Within r²SCAN, Ca2Pd4AgGa3 (P-4m2) is found to have a n(Ga 4p) per atom summed over filled states of 2.3 and an EF-referenced center of mass of the occupied Ga 4p partial DOS of -2.88 eV.

TiFeAs (P4/nmm) was studied in r²SCAN, where its n(As 4p) per atom summed over filled states equals 4.0 and its EF-referenced center of mass of the occupied As 4p partial DOS equals -4.81 eV.

Cs2AuI6Br (I4/mmm) was studied in r²SCAN+rVV10, where its n(Cs 5p) per atom summed over filled states equals 6.0, its occupied Cs 5p band center relative to the valence band maximum equals -7.56 eV, its n(Au 5d) per atom summed over filled states equals 9.5, its occupied Au 5d band center relative to the valence band maximum equals -4.13 eV, its n(I 5p) per atom summed over filled states equals 5.3 and its occupied I 5p band center relative to the valence band maximum equals -1.34 eV.

AgInO(SO4) (C2/c) was studied in r²SCAN, where its n(S 3p) per atom summed over filled states equals 1.2, its occupied S 3p band center relative to the valence band maximum equals -7.60 eV, its n(O 2p) per atom summed over filled states equals 4.9 and its occupied O 2p band center relative to the valence band maximum equals -3.91 eV.

Within r²SCAN, La3Ce2PuN6 (C2/m) is found to have a n(N 2p) per atom summed over filled states of 3.9 and an EF-referenced center of mass of the occupied N 2p partial DOS of -2.67 eV.

SnGe2TeSe2 (Cmc21) was studied in r²SCAN+rVV10, where its n(Sn 5s) per atom summed over filled states equals 1.8, its occupied Sn 5s band center relative to the valence band maximum equals -6.34 eV, its n(Sn 5p) per atom summed over filled states equals 2.0, its n(Ge 4s) per atom summed over filled states equals 1.9, its occupied Ge 4s band center relative to the valence band maximum equals -7.53 eV and its n(Ge 4p) per atom summed over filled states equals 2.0.

Within r²SCAN, Mg3IrAl3Si2 (P-62m) is found to have a n(Ir 5d) per atom summed over filled states of 8.4, an EF-referenced center of mass of the occupied Ir 5d partial DOS of -2.86 eV, a n(Al 3p) per atom summed over filled states of 2.4, an EF-referenced center of mass of the occupied Al 3p partial DOS of -3.99 eV, a n(Si 3p) per atom summed over filled states of 3.7 and an EF-referenced center of mass of the occupied Si 3p partial DOS of -2.81 eV.

Within r²SCAN+rVV10, C10H6Br2Cl2CuF2N2 (P21/c) is found to have a n(F 2p) per atom summed over filled states of 5.2 and an occupied F 2p band center relative to the valence band maximum of -6.53 eV.

Y8GeSb5 (I-4) was studied in r²SCAN+rVV10, where its n(Sb 5s) per atom summed over filled states equals 1.5, its EF-referenced center of mass of the occupied Sb 5s partial DOS equals -9.92 eV, its n(Sb 5p) per atom summed over filled states equals 3.8 and its EF-referenced center of mass of the occupied Sb 5p partial DOS equals -3.13 eV.

C14H10Cu2N6O (Pc) was studied in r²SCAN+rVV10, where its n(N 2p) per atom summed over filled states equals 3.4, its occupied N 2p band center relative to the valence band maximum equals -5.58 eV, its n(H 1s) per atom summed over filled states equals 0.6 and its occupied H 1s band center relative to the valence band maximum equals -7.28 eV.

RbSrSb (Pnma) was studied in r²SCAN+rVV10, where its n(Rb 4p) per atom summed over filled states equals 6.0, its occupied Rb 4p band center relative to the valence band maximum equals -11.59 eV, its n(Sb 5s) per atom summed over filled states equals 1.8, its occupied Sb 5s band center relative to the valence band maximum equals -7.36 eV, its n(Sb 5p) per atom summed over filled states equals 4.9 and its occupied Sb 5p band center relative to the valence band maximum equals -0.47 eV.

Mg2HfZrRh4 (P4/mmm) was studied in r²SCAN, where its n(Hf 5d) per atom summed over filled states equals 2.9, its EF-referenced center of mass of the occupied Hf 5d partial DOS equals -3.19 eV, its n(Zr 4d) per atom summed over filled states equals 3.0, its EF-referenced center of mass of the occupied Zr 4d partial DOS equals -3.12 eV, its n(Rh 4d) per atom summed over filled states equals 8.5 and its EF-referenced center of mass of the occupied Rh 4d partial DOS equals -3.01 eV.

Within r²SCAN, Ca8Au2Ga (Cm) is found to have a n(Au 5d) per atom summed over filled states of 9.8, an EF-referenced center of mass of the occupied Au 5d partial DOS of -4.91 eV, a n(Ga 4s) per atom summed over filled states of 1.7, an EF-referenced center of mass of the occupied Ga 4s partial DOS of -5.62 eV, a n(Ga 4p) per atom summed over filled states of 3.7 and an EF-referenced center of mass of the occupied Ga 4p partial DOS of -1.12 eV.

Within r²SCAN, NaAg2AsO4 (I-42m) is found to have a n(Ag 4d) per atom summed over filled states of 9.9, an occupied Ag 4d band center relative to the valence band maximum of -1.58 eV, a n(As 4s) per atom summed over filled states of 0.5, an occupied As 4s band center relative to the valence band maximum of -8.95 eV, a n(As 4p) per atom summed over filled states of 1.2 and an occupied As 4p band center relative to the valence band maximum of -5.41 eV.

Ag3CuPd3O8 (C2/m) was studied in r²SCAN+U, where its n(O 2p) per atom summed over filled states equals 4.9 and its EF-referenced center of mass of the occupied O 2p partial DOS equals -4.68 eV.

ScNbGe (P4/nmm) was studied in r²SCAN, where its n(Ge 4p) per atom summed over filled states equals 3.2 and its EF-referenced center of mass of the occupied Ge 4p partial DOS equals -2.77 eV.

Sr2PdPtSn4 (Amm2) was studied in r²SCAN, where its n(Pd 4d) per atom summed over filled states equals 9.4, its EF-referenced center of mass of the occupied Pd 4d partial DOS equals -3.51 eV, its n(Pt 5d) per atom summed over filled states equals 9.1, its EF-referenced center of mass of the occupied Pt 5d partial DOS equals -3.61 eV, its n(Sn 5s) per atom summed over filled states equals 1.6 and its EF-referenced center of mass of the occupied Sn 5s partial DOS equals -7.37 eV.

Within r²SCAN, Nb2RhGa (Pmmm) is found to have a n(Nb 4d) per atom summed over filled states of 4.2, an EF-referenced center of mass of the occupied Nb 4d partial DOS of -2.41 eV, a n(Rh 4d) per atom summed over filled states of 8.2, an EF-referenced center of mass of the occupied Rh 4d partial DOS of -3.13 eV, a n(Ga 4s) per atom summed over filled states of 1.0 and an EF-referenced center of mass of the occupied Ga 4s partial DOS of -7.37 eV.

Ag3BiCd2O6 (C2/m) was studied in r²SCAN, where its n(Cd 4d) per atom summed over filled states equals 9.9, its EF-referenced center of mass of the occupied Cd 4d partial DOS equals -6.91 eV, its n(O 2p) per atom summed over filled states equals 5.1 and its EF-referenced center of mass of the occupied O 2p partial DOS equals -3.08 eV.

CePt2Si2 (P4/nmm) was studied in r²SCAN, where its n(Ce 5d) per atom summed over filled states equals 2.4, its EF-referenced center of mass of the occupied Ce 5d partial DOS equals -2.96 eV, its n(Ce 4f) per atom summed over filled states equals 1.1, its EF-referenced center of mass of the occupied Ce 4f partial DOS equals -0.49 eV, its n(Pt 5d) per atom summed over filled states equals 8.9 and its EF-referenced center of mass of the occupied Pt 5d partial DOS equals -4.37 eV.

Within r²SCAN, Sc2PdZn16 (R3m) is found to have a n(Sc 3d) per atom summed over filled states of 2.3, an EF-referenced center of mass of the occupied Sc 3d partial DOS of -1.54 eV, a n(Pd 4d) per atom summed over filled states of 9.6, an EF-referenced center of mass of the occupied Pd 4d partial DOS of -3.23 eV, a n(Zn 3d) per atom summed over filled states of 10 and an EF-referenced center of mass of the occupied Zn 3d partial DOS of -7.78 eV.

NaAlTe2 (I4/mcm) was studied in r²SCAN+rVV10, where its n(Al 3p) per atom summed over filled states equals 1.8, its n(Te 5s) per atom summed over filled states equals 1.7, its occupied Te 5s band center relative to the valence band maximum equals -10.52 eV, its n(Te 5p) per atom summed over filled states equals 4.6 and its occupied Te 5p band center relative to the valence band maximum equals -1.99 eV.

Mn2RhN (R3m) was studied in r²SCAN, where its n(Mn 3d) per atom summed over filled states equals 5.4, its EF-referenced center of mass of the occupied Mn 3d partial DOS equals -3.16 eV, its n(Rh 4d) per atom summed over filled states equals 8.3, its EF-referenced center of mass of the occupied Rh 4d partial DOS equals -2.59 eV, its n(N 2p) per atom summed over filled states equals 4.4 and its EF-referenced center of mass of the occupied N 2p partial DOS equals -5.47 eV.

CsU(PO4)2 (C2/m) was studied in r²SCAN+U, where its n(P 3p) per atom summed over filled states equals 1.0, its occupied P 3p band center relative to the valence band maximum equals -4.85 eV, its n(O 2p) per atom summed over filled states equals 4.9 and its occupied O 2p band center relative to the valence band maximum equals -2.73 eV.